DFT results

## tungsten monocarbide (P6̄m2), structure type WC, [0001] tensile test at a constant 8 GPa confining pressure, otherwise relaxed, stress and strain zeroed after hydrostatic loading
r2SCAN results
remark: past the first instability in r2SCAN
d(W–C) of the most stretched bond at tensile strain ε = 15%: 2.301 Å
d(W–C) of the most stretched bond at tensile strain ε = 17.5%: 2.322 Å
d(W–C) of the most stretched bond at tensile strain ε = 20%: 2.343 Å
d(W–C) of the most stretched bond at tensile strain ε = 22.5%: 2.364 Å
d(W–C) of the most stretched bond at tensile strain ε = 25%: 2.384 Å
d(W–C) of the most stretched bond at tensile strain ε = 27.5%: 2.406 Å